Simulation summary

According to MACE-MPA-0 (machine-learned potential), AlIn3N5Sc [Imm2] (+3% biaxial strain in the (001) plane) has a total energy per atom referenced to zero strain of 9.162 meV per atom and a mean biaxial stress (tension positive) of 3.247 GPa.
According to EV93, CoPt2Cu2Al [Fmm2] (at 3 GPa) has a magnetic moment of 0.24 μ_B/atom.
At the PBEsol level, Ni3Au3Sn2 [Pm] (+0.8% biaxial strain in the (001) plane) shows a calculated band-gap energy of 0.00 eV.
At the SOGGA11 level, CoPt2W [I4/mmm] (spins alternating (110) planes) shows a largest atomic spin magnetic moment of 0.497 Bohr magnetons.
At the rVV10 level, CTe2 (carbon ditelluride) [Cmce] (at 0.5 GPa) shows an atomic volume of 31.5 Å^3/atom.
According to vdW-DF3-opt2, GaPt2RhSc4 [R-3m] has a calculated band-gap energy of 0.00 eV.
According to PBEsol, Al2CoDy [Cmcm] has an electronic density of states near the Fermi level (within about 0.2 eV) of 2.224 states/eV per atom, a near-EF spin polarization of -73.48 % and a largest atomic spin magnetic moment of 4.729 Bohr magnetons.
According to vdW-DF2, Co2CuNi2 [R3m] (remark: doubtful: it includes the strain energy of another functional's geometry) has a heat of formation of 0.14 eV per atom.
According to PBEsol+D3(BJ), CsNaBr2 [P4/nmm] (remark: doubtful: the cell is unstable against strain in DFT) has a second-order elastic constant C11 of -4.56 GPa, a second-order elastic constant C12 of 46.86 GPa, a second-order elastic constant C13 of 6.88 GPa, a second-order elastic constant C33 of 31.78 GPa and a second-order elastic constant C44 of 2.20 GPa.
At the WC level, Ag3BiSe4 [Pmm2] (remark: doubtful: it includes the strain energy of another functional's geometry) shows a configurational energy (I-42m ordering taken as zero) of 27.95 meV per atom.
At the PBEsol level, YLuTi2O7 [C2] shows an atomic volume of 14.3 Å^3/atom.
At the r2SCAN level, Be2Bi4PbSn [I-4] shows an atomic volume of 31.5 Å^3/atom.